Q: What does r2SCAN+rVV10 give for Hg3Ag2Ge3S6 (I-4m2)?
A: The hyperbolic bandwidth is 0.51 eV, the CIELAB chroma is 7, the lightness L* is 61, the redness (a*) is 7, the b* component in CIE L*a*b* color space is -1 and the minimum plasma frequency over polarization directions is 0.17 eV.

Task: estimate the r2SCAN result for CaNd5P2S4 (C2/m).
Answer: 633 nm reflectivity contrast between light polarizations 4 points, imaginary part of the interband dielectric function averaged over 800–2500 nm 6.2, ⟨σ_abs⟩/V over the 700–1350 nm band for a small sphere in H₂O 32.5 μm² per μm³ and ⟨σ_abs⟩/V over the 400–700 nm band for a small sphere in H₂O 10.3 μm² per μm³

Q: What does HSE06 give for Bi2LaTe4I (R3m)?
A: The calculated smallest valence-to-conduction band separation at the same k-point is 1.44 eV.

Q: What does HSE06 give for Nb4Ti5Cu2O21 (C2)?
A: The calculated E_gap is 2.18 eV.